First-principles data

Mn2Sr5N6 in C2/c, monoclinic; DFT (r2SCAN); shear modulus: 40.5 GPa; Young's modulus: 104 GPa; Poisson ratio: 0.28; density: 4.75 g/cm³; hydrostatic bulk modulus: 79.5 GPa; universal anisotropy index: 0.35